Computed values

| Crystal | Symmetry | Case | Functional | Remark | Result |
|---|---|---|---|---|---|
| zircon-type ZrSiO4 | - | As(i), atoms exchanged with reservoirs of the pure elements | r2SCAN with HSE06 band edges | a lower state may be missing; an unsure finite-size correction; the guest may have taken a host atom's site; not checked against measurements | defect formation energy E^f for a mid-gap Fermi level 6.74 eV; most stable charge state with the Fermi level at midgap 3 e |
| clean Mo(110) | - | band of the bend of CH bonded to two C and two Mo (mixed with the C-C stretch of CH bonded to two C and two Mo; the highest in wavenumber of 5 such; one mode per cell) at the reacting site after the step C5H5* → C5H4* + H* (earlier: Cp is adsorbed alone), computational cell 1.1 nm² in area | DFT-PBEsol | such values missed their lab check in r2SCAN+rVV10; the product may have lower forms | harm. freq. 1090 cm⁻¹ |
| the gas-phase protolysis Ni(CH2CHCH2)Cp + HBr → NiCpBr + CH3CHCH2 | - | - | transition-state theory with Eckart tunneling on ωB97M-V//ωB97X-D3(BJ) | this method missed its lab check on rates; needs a change of spin, so may be far slower; another path, which needs no crossing of spins, may set the rate | log10 of the per-collision reaction probability at 100 °C for the triplet pathway in the high-pressure limit -11.4; log10 of the per-collision reaction probability at 200 °C for the triplet pathway in the high-pressure limit -9.5; log10 of the per-collision reaction probability at 300 °C for the triplet pathway in the high-pressure limit -8.2; log10 of the per-collision reaction probability at 400 °C for the triplet pathway in the high-pressure limit -7.3 |
| RuCp2 adsorbed on Cu(100), with half a layer of Cl in fourfold hollows (c(2×2)) | - | coverage 0.99 × 10¹⁴ cm⁻², molecular state | r2SCAN+rVV10 | not checked against measurements | binding energy to the surface (negative if bound) -0.59 eV |
| Co(CH2CHCH2)(CO)3* → Co(CH2CHCH2)(CO)2* + CO* on CH3-precovered (5.1 nm⁻²) Co/Si-terminated CoSi(100) | - | slab area 1.56 × 10⁻¹⁴ cm² per cell | rev-vdW-DF2 | this method missed its lab check on clean surfaces' barriers | forward activation barrier from the adsorbed reactant 0.48 eV; transition-state energy relative to the gas-phase reactant -0.74 eV |
| unpassivated Si(111) surface in the 2×2 adatom–rest-atom structure | - | surface Si atom (bonded to 3 Si, and to C of the adsorbate; 1.3 Å below the adsorbate-free surface's top heavy atom) beside reacted CO (inserted into a surface Si-Si bond), θ = 0.65 nm⁻² | r2SCAN+rVV10 | the real surface's full reconstruction is left out; other products may be lower | smallest bond length d(Si–Si) 2.39 Å; Si-Si bond length (max) 2.40 Å; Si–C bond length to the adsorbate 1.97 Å |
| bromine-doped 2H-MoS2 (P63/mmc) at a doping level of 7.7×10²⁰ atoms/cm³ (2.08% S-site substitution) | - | bulk layered, fixed cell of the undoped crystal (r2SCAN+rVV10), periodic neutral dopants, 3m site, SOC excluded | r2SCAN on r2SCAN+rVV10 geometries | not checked against measurements; another form is close in energy, and other methods may prefer it; its carriers are neither clearly free nor bound | computed change in E_g with doping (host-like valence edge to host-like conduction edge) -0.054 eV |
| hydroxylated m-HfO2(-111) with 2.3 terminal and 2.3 bridging OH groups per nm² | - | band of the symmetric W-F stretch of F bonded to W (one mode per cell) at the reacting site after the step O-H* + WF6 → O-WF5* + HF, computational cell 1.3 nm² in area | r2SCAN+rVV10 | not checked against measurements; other bonds also changed, which the equation doesn't show; the product may have lower forms | I_IR per cell (E ⊥ surface) 23 km/mol |
| gaseous AlF2(NH2) | - | name: amidodifluoroaluminium | G0W0@ωB97X-D3(BJ)//ωB97X-D3(BJ) | not checked against measurements | electron binding energy of occupied level 2, numbered downward from the highest with degenerate levels taken together 14.8 eV; electron binding energy of occupied level 3, numbered downward from the highest with degenerate levels taken together 15.1 eV; electron binding energy of occupied level 4, numbered downward from the highest with degenerate levels taken together 15.6 eV; electron binding energy of occupied level 5, numbered downward from the highest with degenerate levels taken together 15.8 eV; electron binding energy of occupied level 6, numbered downward from the highest with degenerate levels taken together 16.2 eV; electron binding energy of occupied level 7, numbered downward from the highest with degenerate levels taken together 17.3 eV |
| GaN:Zr (P63mc, [Zr] = 1.2×10²¹ cm⁻³, 2.78% of Ga sites) | - | non-SOC calculation, ordered array of neutral impurities, host at its undoped r2SCAN lattice constants | DFT (r2SCAN) | the same calculation in HSE06 missed its lab check | computed change in E_g with doping (host-like valence edge to host-like conduction edge) 0.063 eV |
| amorphous In-Ga-Zn oxide (In:Ga:Zn = 1:3:6) | - | 7 In atoms, defect-free, quenched sample 8 | DFT (r2SCAN) | such values missed their lab check, which had only other elements; a learned potential made the glass | average absolute nuclear quadrupole coupling constant C_Q of ¹¹⁵In across all sites 219 MHz; mean absolute ¹¹⁵In quadrupolar coupling constant C_Q over the 6 sites coordinated by 5 O atoms 224 MHz |
| MgF2(110) facet | - | ligand transfer F* + SnCl4 → Cl* + SnFCl3, which hands Cl to a top Mg atom (originally bonded to 5 F), periodic surface cell, 1.58 nm² in area | HSE06-D3(BJ)//r2SCAN+rVV10 | r2SCAN+rVV10 missed its lab check on barriers; a higher saddle may lie on the way; a lower path may exist; the saddle may be that of another motion | activation barrier relative to the adsorbed state 0.65 eV; ΔE_TS (relative to the separated reactants) -0.64 eV; barrier for the reverse step, starting from the adsorbed products 0.25 eV |
| stibnite antimony trisulfide | - | Ar(i) | r2SCAN+rVV10 with HSE06 band edges | the carriers may be the host's own; a lower state may be missing; a charge may not be stable; a further charge may be stable | lowest thermodynamically stable charge state -2 e |
| aqueous cleavage of the Si-O bond of Si(OSiH3)2(O⁻)-OSiH3 (a cluster model of SiO2 in an alkali) by H3PO4 | - | plus 3 explicit H2O, etchant conc. 1 M, proceeding associatively | B3LYP-D4/C-PCM | this method missed its lab check | increase in Gibbs energy at 25 °C across the pair of points setting the barrier in ωB97M-V 61.3 kJ mol⁻¹ |
| amorphous In-Ga-Zn oxide (In:Ga:Zn = 1:3:2) | - | Ga atom (bonded to 4 O at 1.81 to 1.89 Å), defect-free, quenched sample 6 | DFT (r2SCAN) | such values missed their lab check; a learned potential made the glass | C_Q (e²qQ/h) of ⁷¹Ga 11.1 MHz; electric field gradient asymmetry parameter 0.63 |
| amorphous In-Ga-Zn-O (In:Ga:Zn = 10:1:1) | - | O atom (neighbours In at 2.12 Å (which has 5 O), In at 2.12 Å (4 O), In at 2.16 Å (5 O); 2.52 Å from the defect) at an O vacancy holding one H (charge +1; as H on metal; the missing O was bonded to 4 In; nearest metals In at 2.1 Å, In at 2.1 Å, In at 2.5 Å, In at 2.9 Å and Zn at 3.7 Å) | DFT (r2SCAN) | not checked against measurements; a learned potential made the glass; without the cell's charged background, about 0.2 eV higher per unit of positive charge; with the core hole its sign may differ | initial-state O 1s core-level shift (CLS) from the mean O binding energy in the defect-free film 0.37 eV; initial-state chemical shift of the O 1s XPS binding energy from the same atom's defect-free value 0.23 eV |
| otherwise H-covered InN(0001) | - | reaction SiH3* + H* → SiH4(g) (recombinative desorption) at two neighbouring top atoms (In-SiH3 and In-H), H on three top atoms in four, 1.30 nm² cell | transition-state theory on RPBE//r2SCAN+rVV10 | r2SCAN+rVV10 missed its lab check on barriers; its electronic state is in doubt | log10 of the rate coefficient for crossing the barrier, in s⁻¹, at 400 °C 3.6; log10 of the rate coefficient for crossing the barrier, in s⁻¹, at 550 °C 5.2; log10 of the rate coefficient for crossing the barrier, in s⁻¹, at 700 °C 6.3 |
| gas-phase dissociation SnH(OMe)3 → SnH(OMe)2 + OCH3 | - | - | CCSD(T)//ωB97X-D3(BJ) | not checked against measurements | ΔE_diss(0 K) 3.42 eV |
| N on Si's site near the interface of pseudomorphic Si0.75Ge0.25 on Si(001) | - | 7.9 Å into the Si0.75Ge0.25 from interface 1, at a site bonded to 1 Ge + 3 Si | hybrid DFT (HSE06) | one site in one model; this method missed its lab check | A_iso(73Ge) of the atom with the highest spin population, q = 0 -123.6 MHz |
| T-phase (P4mm) PbZr0.5Ti0.5O3 (001) layer between two grounded Au (001) contacts | - | 17 cation planes thick, ending in PbO, ordered alloy, fcc Au strained to fit the film, abrupt single-domain model | r2SCAN+rVV10 | not checked against measurements | minor principal strain imposed on the electrode to fit the film (positive in tension) -3.0 %; algebraically larger principal strain of the electrode made commensurate with the film (compression negative) -3.0 % |
| clean Pt(111) | - | ordered monolayer of the alkyne C6H10 (R-C≡CH → RCC* + ½ H2, R = butyl), 2-molecule cell, 4.28 molecules/nm² | rev-vdW-DF2 | this kind of calculation missed its lab check; such tilts were far too large; includes a rearrangement of the surface | mean chain tilt from the substrate normal 35 degrees |
| cubic gallium arsenide | - | Pd(Ga), net spin moment: 2 μB for charge +1, 3 μB for charge 0 | hybrid DFT (HSE06) | the spin is unsure; such barriers missed their lab check, and real ones can be far lower | Marcus-theory energy barrier to hole capture, initial charge 0 0.00 eV |
| P21/c Hf0.5Zr0.5O2 with 3.12% of the cations replaced by Ba and 3.12% by W | - | zero stress, one Hf15Zr15BaWO64 special quasirandom structure (SQS) | r2SCAN+rVV10 | - | ECN(W) 6.3; average bond length l_av of W 1.975 Å; ECN(O) 3.3; average bond length l_av of O 2.129 Å |
| wurtzite aluminum nitride | - | Hf(Al)–Hf(Al) pair, charge 0, spin 1, about Cs symmetry, nucleus: Al with 4 N at 1.84 to 1.90 Å, 3.19 Å from the atom with the most spin, mean of 2 alike | hybrid DFT (HSE06) | the ground state is unsure; the isotropic part lacks core polarization | smallest-magnitude principal value of the ²⁷Al hyperfine tensor 20.6 MHz; ²⁷Al principal hyperfine constant A_ii (middle in magnitude) 20.7 MHz; principal ²⁷Al hyperfine coupling of largest magnitude 24.6 MHz |
| reaction dmap* → CH3CHCH2N(CH3)CH3* + O* on Al-terminated Ni2Al3(10-11) | - | dmap: 1-dimethylamino-2-propoxide | rev-vdW-DF2 | not checked against measurements | reaction energy for separately adsorbed reactants and products -1.60 eV |
| MgZnSe2 | No. 115 | Ru(Mg), ordered alloy | r2SCAN+rVV10 with HSE06 band edges | - | zero-phonon transition energy for electron capture by the q = +2 defect 2.18 eV; Franck–Condon shift for electron capture at charge +2 0.34 eV; average phonon energy for electron capture in charge state +2 22 meV; lower limit of the Huang-Rhys parameter for electron capture at q = +2 15.5; classical barrier height E_b for radiationless electron capture at defect charge +2 2.54 eV; emission FWHM at 300 K for electron capture in charge state +2 0.32 eV |
| β-Si3N4(0001) with respective NH2 and NH surface densities of 6.0 and 6.0 nm⁻² | - | reaction Ga-N-H* + TiCl4 → Ga-N-TiCl3* + HCl (next cycle's ligand exchange; following N-H* + GaMe3 → N-GaMe2* + CH4 and then N-GaMe2* + NH3 → N-GaMe(NH2)* + CH4 and then N-GaMe(NH2)* + NH3 → N-Ga(NH2)2* + CH4; the grafted Ga is bonded to one N and one NH2 of the surface), simulation box cross-sectional area: 1.50 nm2 | r2SCAN+rVV10 | not checked against measurements | reactant adsorption energy (negative if bound) -2.08 eV; reaction energy after byproduct desorption, relative to the separated reactants -0.14 eV; ΔE from infinitely separated reactants to infinitely separated products for the best of the sites tested -0.75 eV; ΔE_rxn from separated reactants to products still adsorbed on the surface -1.24 eV; ΔE for desorption of the volatile product 1.10 eV |
| added Sn atom in a-Zr2Al2O7 | - | charge state q = +3, electron chemical potential at midgap, average over the cells' most stable sites | DD-PBE0 on r2SCAN geometries | not checked against measurements; a learned potential made the glass | E_sol (ref. free Sn atom) -1.46 eV |
| rearranged form of bare β-Ga2O3(010) | - | recoil ejection of O from the surface, kick along the outward normal to the O atom, which has 3 O-Ga bonds to the surface and lies 1.53 Å below the highest atom, 1.37 nm² cell at 0 K | DFT (r2SCAN) | not checked against measurements | rigid dissociation energy for loss of neutral O (no atoms relaxed) 7.13 eV |
| Cu_4 on clean IrO2(110) | - | minimum-energy configuration found, non-reacted with the surface | r2SCAN+rVV10 | this method missed its lab check; the thin slab distorts | formation energy per atom relative to the bulk metal 0.25 eV; per-atom atomization energy of the supported cluster, to free atoms and the bare surface 3.88 eV; reaction energy for dissociation into adsorbed fragments of 2 and 2 atoms 0.36 eV |
| surface dissociation step Al(CH3)ClF* + * → Al(CH3)F* + Cl* on Al/Ru-terminated RuAl(110) | - | - | optB88-vdW//rev-vdW-DF2 | the same calculation in rev-vdW-DF2 missed its lab check; the top lies below the separated reactants or products | forward activation barrier from the adsorbed reactant 0.13 eV; transition-state energy relative to the gas-phase reactant -1.83 eV |
| amorphous In-Ga-Zn oxide (In:Ga:Zn = 2:1:2) | - | In atom (neighbours O at 2.18, 2.18, 2.19 and 2.22 Å; H at 1.89 and 2.10 Å; nearest metal Zn at 3.00 Å; 1.89 Å from the defect) at an O vacancy holding two H (charge 0; as two H on metals; the missing O was bonded to 3 In and 1 Zn; nearest metals In at 2.0 Å, Zn at 2.1 Å, In at 2.2 Å, In at 2.3 Å and Zn at 3.6 Å) | LAK ΔSCF on r2SCAN geometries | not checked against measurements; a learned potential made the glass | In 3d chemical shift in binding energy, referenced to the average of all In sites in the defect-free film 0.15 eV |